Compound, Symmetry, Method, Result
AgZn, Cm, r2SCAN, mean atoms-in-molecules (AIM) basin volume for Ag 17.6 Å³; mean atoms-in-molecules (AIM) basin volume for Zn 13.5 Å³
monoclinic Sc2Ti2C3 (scandium titanium carbide), "C2/m, no. 12", r2SCAN, mean atoms-in-molecules (AIM) basin volume for Sc 11.2 Å³; mean atoms-in-molecules (AIM) basin volume for Ti 9.7 Å³; mean atoms-in-molecules (AIM) basin volume for C 15.2 Å³
CsRb2CuO2, I4/mmm, r2SCAN+rVV10, mean atoms-in-molecules (AIM) basin volume for Cs 38.7 Å³; mean atoms-in-molecules (AIM) basin volume for Rb 25.1 Å³; mean atoms-in-molecules (AIM) basin volume for Cu 22.2 Å³; mean atoms-in-molecules (AIM) basin volume for O 18.6 Å³
tetragonal Ni9SbAs2, "P4/mmm, no. 123", r2SCAN, mean atoms-in-molecules (AIM) basin volume for Ni 10.7 Å³; mean atoms-in-molecules (AIM) basin volume for Sb 16.0 Å³; mean atoms-in-molecules (AIM) basin volume for As 14.3 Å³
monoclinic CaMgTi2O6 (calcium magnesium titanium oxide), "C2/c, no. 15", r2SCAN, mean atoms-in-molecules (AIM) basin volume for Ca 12.5 Å³; mean atoms-in-molecules (AIM) basin volume for Mg 5.5 Å³; mean atoms-in-molecules (AIM) basin volume for Ti 7.8 Å³; mean atoms-in-molecules (AIM) basin volume for O 17.3 Å³
trigonal K2FeS2F, "P-3m1, no. 164", r2SCAN, mean atoms-in-molecules (AIM) basin volume for K 19.6 Å³; mean atoms-in-molecules (AIM) basin volume for Fe 10.4 Å³; mean atoms-in-molecules (AIM) basin volume for S 27.0 Å³; mean atoms-in-molecules (AIM) basin volume for F 17.7 Å³
rhombohedral ordered Hf0.5Ti0.5As, "R3m, no. 160", r2SCAN, mean atoms-in-molecules (AIM) basin volume for Hf 13.8 Å³; mean atoms-in-molecules (AIM) basin volume for Ti 11.3 Å³; mean atoms-in-molecules (AIM) basin volume for As 24.7 Å³
C14H28MnN2O12S2, P-1, r2SCAN+rVV10, mean atoms-in-molecules (AIM) basin volume for N 12.9 Å³; mean atoms-in-molecules (AIM) basin volume for H 4.4 Å³; mean atoms-in-molecules (AIM) basin volume for Mn 10.2 Å³; mean atoms-in-molecules (AIM) basin volume for C 11.0 Å³; mean atoms-in-molecules (AIM) basin volume for O 17.6 Å³; mean atoms-in-molecules (AIM) basin volume for S 3.6 Å³
lepidocrocite (FeO2H), Cmcm, r2SCAN+U, mean atoms-in-molecules (AIM) basin volume for Fe 7.7 Å³; mean atoms-in-molecules (AIM) basin volume for O 13.1 Å³; mean atoms-in-molecules (AIM) basin volume for H 1.2 Å³
ZrPdCu2, Pmmn, r2SCAN, mean atoms-in-molecules (AIM) basin volume for Zr 13.0 Å³; mean atoms-in-molecules (AIM) basin volume for Pd 18.5 Å³; mean atoms-in-molecules (AIM) basin volume for Cu 14.0 Å³
B2 ScRh, -, r2SCAN, mean atoms-in-molecules (AIM) basin volume for Sc 10.1 Å³; mean atoms-in-molecules (AIM) basin volume for Rh 23.0 Å³
monoclinic Na3Cd2TcO6 (sodium cadmium technetium oxide), "C2/m, no. 12", r2SCAN, mean atoms-in-molecules (AIM) basin volume for Na 8.0 Å³; mean atoms-in-molecules (AIM) basin volume for Cd 14.6 Å³; mean atoms-in-molecules (AIM) basin volume for Tc 9.8 Å³; mean atoms-in-molecules (AIM) basin volume for O 14.1 Å³
tetragonal LaFe4B4 (lanthanum iron boride), "P4_2/n, no. 86", r2SCAN, mean atoms-in-molecules (AIM) basin volume for La 18.9 Å³; mean atoms-in-molecules (AIM) basin volume for Fe 10.5 Å³; mean atoms-in-molecules (AIM) basin volume for B 9.7 Å³
tetragonal ZrIrPt2 intermetallic, "P4/mmm, no. 123", r2SCAN, mean atoms-in-molecules (AIM) basin volume for Zr 11.2 Å³; mean atoms-in-molecules (AIM) basin volume for Ir 17.6 Å³; mean atoms-in-molecules (AIM) basin volume for Pt 17.5 Å³
monoclinic Cs3PaPu2Te6 (cesium protactinium plutonium telluride), "C2/m, no. 12", r2SCAN+rVV10, mean atoms-in-molecules (AIM) basin volume for Cs 40.7 Å³; mean atoms-in-molecules (AIM) basin volume for Pa 24.0 Å³; mean atoms-in-molecules (AIM) basin volume for Pu 24.6 Å³; mean atoms-in-molecules (AIM) basin volume for Te 49.2 Å³
cubic Cs2KUBr6 (cesium potassium uranium bromide), "Fm-3m, no. 225", r2SCAN+U, mean atoms-in-molecules (AIM) basin volume for Cs 47.1 Å³; mean atoms-in-molecules (AIM) basin volume for K 20.0 Å³; mean atoms-in-molecules (AIM) basin volume for U 22.2 Å³; mean atoms-in-molecules (AIM) basin volume for Br 47.5 Å³
Cs3AuCl2, Immm, r2SCAN+rVV10, mean atoms-in-molecules (AIM) basin volume for Cs 39.9 Å³; mean atoms-in-molecules (AIM) basin volume for Au 49.5 Å³; mean atoms-in-molecules (AIM) basin volume for Cl 40.0 Å³
cubic YScNiRh intermetallic, "F-43m, no. 216", r2SCAN, mean atoms-in-molecules (AIM) basin volume for Y 14.3 Å³; mean atoms-in-molecules (AIM) basin volume for Sc 11.2 Å³; mean atoms-in-molecules (AIM) basin volume for Ni 20.2 Å³; mean atoms-in-molecules (AIM) basin volume for Rh 25.9 Å³
orthorhombic Ba2MnNbO6 (barium manganese niobium oxide), "Pnma, no. 62", r2SCAN+U, mean atoms-in-molecules (AIM) basin volume for Ba 21.1 Å³; mean atoms-in-molecules (AIM) basin volume for Mn 8.1 Å³; mean atoms-in-molecules (AIM) basin volume for Nb 8.9 Å³; mean atoms-in-molecules (AIM) basin volume for O 12.6 Å³
tetragonal Rh3GeB, "P4/mbm, no. 127", r2SCAN, mean atoms-in-molecules (AIM) basin volume for Rh 15.2 Å³; mean atoms-in-molecules (AIM) basin volume for Ge 13.6 Å³; mean atoms-in-molecules (AIM) basin volume for B 6.0 Å³
orthorhombic LaAu5Si2 (lanthanum gold silicide), "Immm, no. 71", r2SCAN, mean atoms-in-molecules (AIM) basin volume for La 22.0 Å³; mean atoms-in-molecules (AIM) basin volume for Au 21.5 Å³; mean atoms-in-molecules (AIM) basin volume for Si 12.8 Å³
tetragonal LaZrSn intermetallic, "I4/mmm, no. 139", r2SCAN, mean atoms-in-molecules (AIM) basin volume for La 27.3 Å³; mean atoms-in-molecules (AIM) basin volume for Zr 22.1 Å³; mean atoms-in-molecules (AIM) basin volume for Sn 38.7 Å³
RbBiSiS4, P21/c, r2SCAN+rVV10, mean atoms-in-molecules (AIM) basin volume for Rb 28.2 Å³; mean atoms-in-molecules (AIM) basin volume for Bi 21.7 Å³; mean atoms-in-molecules (AIM) basin volume for Si 5.5 Å³; mean atoms-in-molecules (AIM) basin volume for S 31.9 Å³
trigonal NaBaScBr6 (sodium barium scandium bromide), "P-31c, no. 163", r2SCAN+rVV10, mean atoms-in-molecules (AIM) basin volume for Na 9.3 Å³; mean atoms-in-molecules (AIM) basin volume for Ba 28.9 Å³; mean atoms-in-molecules (AIM) basin volume for Sc 10.4 Å³; mean atoms-in-molecules (AIM) basin volume for Br 41.7 Å³